DFT results

Q: What does MACE-MPA-0 (machine-learned potential) give for Ti4PdS8 (#119)?
A: The C11 is 92.80 GPa, the C12 is 39.56 GPa, the C13 is 76.05 GPa, the C33 is 53.64 GPa and the C44 is 27.19 GPa.

Q: What does TM give for a Ti-for-Cd substitution (Ti_Cd) in chalcopyrite CdGeP2 (#122) (1 in 8)?
A: The M_tot per cell is 2 μB and the highest spin moment of any atom is 1.235 μB.

Task: estimate the OFR2 result for LaAlS3 (#167) (remark: doubtful: the cell and its end members may not have kept one structure).
Answer: energy relative to the composition-weighted average of La2S3 and Al2S3 in their R-3c forms 13.54 meV atom⁻¹

Task: estimate the r2SCAN result for neutral Cu at an interstitial site (Cu_i) in RbLuO2 (#194) (32-atom cell).
Answer: maximum atomic displacement in the host lattice 0.833 Å

Task: estimate the LDA result for a Ni-for-Co substitution (Ni_Co) in Ca2CoC2N2 (#15) (1 in 4) (remark: doubtful: it includes the strain energy of another functional's geometry).
Answer: substitution energy 0.47 eV

Q: What does r2SCAN give for neutral C at an interstitial site (C_i) in Nb5MoSn2 (#115) (32-atom cell, from the pure elements)?
A: The defect formation enthalpy ΔHf is 1.10 eV.

Task: estimate the optB88-vdW result for PdGa3 (#63) (remark: doubtful: it includes the strain energy of another functional's geometry).
Answer: heat of formation -0.30 eV atom⁻¹

Task: estimate the PBEsol result for Sc2Rh4ZnSn (R-3m).
Answer: mean density of states in a window of roughly ±0.2 eV centred on EF 0.189 states/eV per atom, shear modulus (VRH average) 81.83 GPa, Young's modulus (Voigt–Reuss–Hill average) 212.6 GPa, C11 294.9 GPa, C12 122.0 GPa and C13 113.1 GPa

Q: What does PET-OMat-S (machine-learned potential) give for a Zn-for-Ge substitution (Zn_Ge) in C11b MoGe2 (1 in 18)?
A: The substitution energy is 0.51 eV.

Q: What does HSE06 give for a nanosheet of Ta6Mo6S11NSe12 (remark: doubtful)?
A: The work function Φ is 5.97 eV.

Q: What does PBEsol give for BaGa4O7 (Pmn21)?
A: The heat of formation is -2.11 eV atom⁻¹.

Task: estimate the r2SCAN result for the (10-11) face of TaNiSi (#166) (9.9 Å film).
Answer: work function Φ 4.75 eV

Q: What does SevenNet-0 (machine-learned potential) give for neutral Kr at an interstitial site (Kr_i) in RbMgIrCl6 (#149) (27-atom cell, from the pure elements)?
A: The defect formation enthalpy ΔHf is 1.29 eV.

Q: What does r2SCAN give for a neutral Zn vacancy in Sc2Zn3Al (P63/mmc) (36-atom cell)?
A: The mean radial displacement of the defect's first coordination shell (positive outward) is -0.014 Å and the maximum atomic displacement in the host lattice is 0.099 Å.

Task: estimate the PBEsol result for a neutral Ti vacancy (V_Ti) (site 2 of 2) in Zr2Ti4MoN7 (#2) (42-atom cell, from the pure elements).
Answer: defect formation enthalpy ΔHf 3.03 eV

Task: estimate the B3PW91 result for RuOs3Te4Se4 (C2/m) (remark: doubtful: it includes the strain energy of another functional's geometry).
Answer: energy relative to the composition-weighted average of OsTeSe and RuTeSe in their P2/m forms -0.711 meV atom⁻¹